DFT results

At the optB86b-vdW level, the rutile lead dioxide (110) surface (d_slab = 3.5 Å) (remark: doubtful) shows a work function of 6.56 eV.
At the vdW-DF2 level, the Ga5Sr (11-20) surface in P6/mmm, hexagonal (d_slab = 4.6 Å) shows a work function of 4.01 eV.
According to DFT (PBEsol), the BaMg2Si2 (100) surface in I4/mmm, tetragonal (d_slab = 11.5 Å) has a work function of 3.29 eV.
At the r2SCAN+SOC level, the IrNbTaTi (110) surface in F-43m, cubic (d_slab = 8.9 Å) shows a work function of 4.46 eV.